Simulation summary

[rev-vdW-DF2] HCO* dissociation to CO* + H* on the NiSi(111) surface exposing both Ni and Si (remark: a much lower path may exist): stretched C-H bond length in the TS geometry (bond breaking) = 1.49 Å, magnitude of the imaginary frequency at the transition state in the rigid-slab approximation = 716 cm-1, total net Bader charge of the adsorbed species in the TS geometry = -0.91 e, ΔE_ZPE‡ for the forward reaction = -0.18 eV